Computed values

crystal  space group  case  functional  remark  result
interfacial Cl in the Ir(111)/SiO₂(0001) coincidence interface (crystalline SiO₂, α-quartz structure, O-terminated)  -  areal solute density 1/0.83 nm⁻², commensurate 13:4 surface cells, θ = 13.9°, ε(SiO₂) = -0.4%, -0.4%  DFT (PBEsol)  not checked against measurements; an idealized interface, with no sites tried inside the SiO2; the partner has distorted  segregation energy from a substitutional site in bulk Ir (negative if bound) (most stable site) -4.00 eV
Ti_ads on Si-terminated C49-TiSi₂(021)  -  ideal truncation of the bulk crystal  RPBE  the same calculation in r2SCAN missed its lab check on pure metals' adatoms; uses lower magnetic states in which it wasn't relaxed; another, rearranged cut of this plane is lower; this ideal face wouldn't be stable in equilibrium  migration barrier (along [100]) 1.32 eV; activation energy of diffusion, formation plus migration (along [100], stoichiometric crystal at 300 °C) 2.60 eV
β-phase Si₃N₄ (0001) surface with areal densities of 6.0 NH₂/nm² and 6.0 NH/nm²  -  band of the antisymmetric N-H stretch of hydrogen-bonded NH2 bonded to Si (one mode per cell) at the reacting site after the step N-H* + MoF6 → N-MoF5* + HF, lateral cell size 1.5 nm²  rev-vdW-DF2  not checked against measurements; the product may have lower forms  infrared intensity (per cell, field normal to the surface) 10 km/mol
a-HfO₂ slab with 6.7 surface OH per nm²  -  reaction OH* + pyrrole → NC4H4* + H2O, 1.19 nm² supercell, gas pressure 10 Pa  transition-state theory on rev-vdW-DF2//r²SCAN+rVV10  this method missed its lab check on sticking probabilities; an approximate top, which may be no true saddle; one patch of a glass that a learned potential made  Arrhenius activation energy of the reaction from the adsorbed state (250 °C) 0.48 eV; log10 of the rate constant of the reaction from the adsorbed state in s⁻¹ (250 °C) 7.0; log10 of the reverse rate constant in s⁻¹ (250 °C) 11.4; log10 of the reaction probability per collision (250 °C) -7.2
H2S adsorbed on Cu(100), with half a layer of Cl in fourfold hollows (c(2×2))  -  coverage 0.99 × 10¹⁴ cm⁻², molecular state  r²SCAN+rVV10  -  shortest nonbonded distance from adsorbate S to surface Cl 3.80 Å; largest change in S-H bond length on adsorption 0.001 Å
gas-phase reaction Ta(iBu)F4 → TaHF4 + Me2C=CH2  -  -  PBE0-D3(BJ)  not checked against measurements  reaction enthalpy at 298 K 130.3 kJ/mol; reaction entropy at 298 K and 1 bar 163 J/(mol K)
a-Al₂O₃ slab with 7.2 surface OH per nm²  -  reaction O-H* + HfCl4 → O-HfCl3* + HCl, lateral cell area: 1.11 nm²  ωB97M-V//r²SCAN+rVV10  not checked against measurements; one patch of a glass that a learned potential made; other bonds change too; the slab has a lower form  reaction energy (from the separated reactants to the adsorbed products) -1.92 eV; reaction energy (from the separated reactants to the separated products) -1.66 eV; desorption energy of the gaseous product 0.26 eV
wurtzite AlN  P63mc  vacancy of N, charge -2, spin 1/2, about Cs symmetry, nucleus: Al with 3 N at 1.95 to 1.96 Å, 2.69 Å from the atom with the most spin, mean of 2 alike  DD-PBE0 on HSE06 geometries  the sign means little, as η is near 1  quadrupole coupling eQVzz/h of ²⁷Al -6.38 MHz